Calculated properties

Crystal  System  Method  Remark  Result
a-SiO₂ slab with 4.1 surface OH per nm²  reaction O-H* + RuO4 → O-RuO3(OH)* at a full inhibitor layer of (dimethylamino)dimethyl(octyl)silane (bound by SiMe2(nOct)(NMe2) + H* → SiC10H23* + C2H7N; 2.8 per nm²), less one molecule per cell,, 1.45 nm² supercell  r2SCAN+rVV10  an unconfirmed saddle; one patch of a glass that a learned potential made; the reference layer relaxed to a lower form; the slab has a lower form  Bader charge of the reacting Ru atom at the transition state 2.45 e
(0001) face of ruthenium with atomic oxygen adsorbed in one of every four hcp hollows (2×2 periodicity)  reaction Ru(EtCp)2 → C14H17Ru* + H* (by C-H scission, with the H going to the surface's O; Ru(EtCp)2 = bis(ethylcyclopentadienyl)ruthenium) at a full inhibitor layer of aniline (bound by aniline → C6H6N* + ½ H2; 4.0 per nm²), 1.76 nm² supercell  r2SCAN+rVV10  the inhibitors move aside, over an unknown barrier  Bader charge of the reacting Ru atom at the transition state 0.14 e; Bader charge of the reacting O atom at the transition state -1.02 e; Bader charge of the reacting C atom at the transition state -0.33 e; Bader charge of the reacting H atom at the transition state 0.43 e
bare Rh(111)  reaction Ru(EtCp)2 → Ru(EtCp)* + EtCp* (Ru(EtCp)2 = bis(ethylcyclopentadienyl)ruthenium) at a full inhibitor layer of aniline (bound by aniline → C6H6N* + ½ H2; 3.0 per nm²), 0.99 nm² cell  r2SCAN+rVV10  an unconfirmed saddle; r2SCAN+rVV10's magnetism here may be an artefact; the inhibitors move aside, over an unknown barrier  Bader charge of the reacting Ru atom at the transition state 0.69 e
pristine Cu(111)  reaction Ru(chd)(CO)3 → Ru(chd)(CO)2* + CO* (Ru(chd)(CO)3 = tricarbonyl(1,3-cyclohexadiene)ruthenium) at a full inhibitor layer of acetylacetone (enol) (bound by Hacac → C5H7O2* + ½ H2; 2.7 per nm²), less one molecule per cell,, 1.48 nm² supercell  r2SCAN+rVV10  the inhibitors move aside, over an unknown barrier  Bader charge of the reacting Ru atom at the transition state 0.67 e; Bader charge of the reacting C atom at the transition state 0.69 e
TiN(111), with a full layer of O in the places of the next N, and H on one O in three, carrying the product of O-H* + Ru(tmm)(CO)3 → O-Ru(CO)3(tmm·H)*  reaction Ru(CO)3(tmm·H)* + H2 → RuH(CO)3* + tmm·H2, 0.93 nm² supercell  r2SCAN+rVV10  the precursor's own reaction is doubtful; the reference surface relaxed to a lower form  Bader charge of the reacting Ru atom at the transition state 0.77 e; Bader charge of the reacting C atom at the transition state -0.09 e
disordered RuO₂ layer on Ru(0001), with 3.8 OH per nm² (a model of ruthenium's native oxide)  reaction Ru(EtCp)2 → C14H17Ru* + H* (by C-H scission; Ru(EtCp)2 = bis(ethylcyclopentadienyl)ruthenium) at a full inhibitor layer of butylphosphonic acid (bound by BuPO3H2 + OH* → PC4H10O3* + H2O; 3.8 per nm²), less one molecule per cell,, 1.57 nm² supercell  r2SCAN+rVV10  an unconfirmed saddle; one patch of a glass that a learned potential made; the reference layer relaxed to a lower form  Bader charge of the reacting Ru atom at the transition state 1.21 e; Bader charge of the reacting O atom at the transition state -1.16 e; Bader charge of the reacting C atom at the transition state -0.25 e; Bader charge of the reacting H atom at the transition state 0.60 e
hydroxylated monoclinic ZrO2(-111), with 4.5 bridging OH per nm², carrying the product of Ru(acac)2(CO)2 → Ru(acac)(CO)2* + acac*  reaction Ru(acac)(CO)2* + H2 → RuH(CO)2* + Hacac, 1.33 nm² supercell  r2SCAN+rVV10  the precursor's own reaction is doubtful  Bader charge of the reacting Ru atom at the transition state 1.25 e